When Ni solute in cubic Al3Sc [Pm-3m] (Δμ_i ≤ 0 and vacancy E_f ≥ 0 as the only bounds on the rich limits, no limits from other compounds) is calculated with optB86b-vdW on r2SCAN geometries (remark: the same calculation in r2SCAN missed its lab check), the Q (V_Al mechanism, equilibrium, Al-rich, from the most stable site) is 2.74 eV and the equilibrium E_a for Al-vacancy-assisted diffusion from the ground-state site, Sc-rich is 2.10 eV.

We ran RPBE on r2SCAN geometries on Li solute in tetragonal TiAl3 [I4/mmm] (Δμ_i ≤ 0 and vacancy E_f ≥ 0 as the only bounds on the rich limits, no limits from other compounds) (remark: the same calculation in r2SCAN missed its lab check; this route is in doubt) and found that its equilibrium E_a for Al-vacancy-assisted diffusion from the ground-state site, Ti-rich is 2.63 eV and its Q (V_Al mechanism, equilibrium, Al-rich, from the most stable site) is 4.28 eV.

When W solute in tetragonal CuAl2 [I4/mcm] (Δμ_i ≤ 0 and vacancy E_f ≥ 0 as the only bounds on the rich limits, no limits from other compounds) is calculated with DFT-r2SCAN (remark: this method missed its lab check), the equilibrium E_a for Al-vacancy-assisted diffusion from the ground-state site, Cu-rich is 2.14 eV and the Q (V_Al mechanism, equilibrium, Al-rich, from the most stable site) is 2.38 eV.

When W solute in cubic NiAl [Pm-3m] (Δμ_i ≤ 0 and vacancy E_f ≥ 0 as the only bounds on the rich limits, no limits from other compounds) is calculated with DFT-r2SCAN (remark: this method missed its lab check), the equilibrium E_a for Al-vacancy-assisted diffusion from the ground-state site, Ni-rich is 3.28 eV and the Q (V_Al mechanism, equilibrium, Al-rich, from the most stable site) is 4.90 eV.